{"compound": "SrPd2In", "space_group": "P63/mmc", "system": "+1% uniaxial strain along [11-20], other dimensions held", "method": "r2SCAN", "average nearest-neighbour interatomic distance [Å]": 2.811, "minimum distance from Sr to its nearest neighbors [Å]": 3.087, "longest Sr bond length in the first coordination shell [Å]": 3.718}
{"compound": "GaB2P3", "space_group": "#156", "method": "r2SCAN", "V/N [A^3/atom]": 14.3}
{"compound": "V4C2SSe", "space_group": "#187", "method": "MACE-MPA-0 (machine-learned potential)", "V/N [A^3/atom]": 11.5}
{"compound": "Mg3Ga", "space_group": "#221", "method": "LDA", "remark": "without LO-TO splitting", "maximum zone-center phonon frequency (no LO-TO splitting) [cm^-1]": 282}
{"compound": "ScSi2", "space_group": "Cmcm", "method": "LDA+SOC", "theoretical Eg [eV]": 0.00}
{"compound": "MgGa2SnAs4", "space_group": "#121", "method": "PBE0", "C44 [GPa]": 43.62, "Hill-averaged Poisson ratio": 0.270, "polycrystalline longitudinal sound velocity [km/s]": 4.744, "polycrystalline transverse sound velocity [km/s]": 2.662, "Debye temperature ΘD from the average sound velocity [K]": 301.1}
{"compound": "Y2PtAl", "space_group": "#38", "system": "same cell size and shape as La2PtAl", "method": "PBEsol", "average nearest-neighbour interatomic distance [Å]": 2.794, "average nearest-neighbor distance at the 7-coordinate Y site [Å]": 3.205}
{"compound": "K2TlVSe4", "space_group": "#121", "system": "+1% axial strain in the [001] direction", "method": "HSE06", "a-axis lattice constant [Å]": 8.002, "c lattice constant [Å]": 7.875, "crystal density [g/cm^3]": 4.277, "average nearest-neighbour interatomic distance [Å]": 2.640, "minimum distance from K to its nearest neighbors [Å]": 3.305, "longest K bond length in the first coordination shell [Å]": 3.305}
{"compound": "fluorite-type NiSi2", "system": "[110], [001] shear strain component = +4.5%", "method": "GFN1-xTB (tight binding)", "total energy per atom referenced to zero strain [meV atom⁻¹]": 2.313, "shearing stress [GPa]": 0.830}
{"compound": "CsRb3Te2", "space_group": "P-4m2", "method": "rMS-RPBEl", "theoretical smallest direct gap [eV]": 2.454}
{"compound": "Bi2Sb2S3Se3", "space_group": "R3m", "method": "LDA", "remark": "doubtful", "hole eff. mass (directional harmonic avg.) [m₀]": 1.653}
{"compound": "PtSbSe", "space_group": "#31", "method": "BEEF-vdW", "V/N [A^3/atom]": 23.6}